Simulation summary

Within r²SCAN+DMFT at 600 K with a fixed double counting, paramagnetic, Sn₅Fe₁₀Ta₂Ti₃ in I4/mmm (double counting: fixed, bands: r2scan, kelvin: 600) is found to have a paramagnet's gap by DMFT of 0.0 eV, a paramagnet's largest lasting local moment along one axis by DMFT of 0.56 μB and a largest instantaneous local moment along one axis by DMFT of 1.74 μB. Within r²SCAN+DMFT at 600 K with a fixed double counting, paramagnetic, L12 GaFe₃ (double counting: fixed, kelvin: 600) is found to have a paramagnet's gap by DMFT of 0.0 eV, a paramagnet's largest lasting local moment along one axis by DMFT of 1.70 μB and a largest instantaneous local moment along one axis by DMFT of 2.28 μB.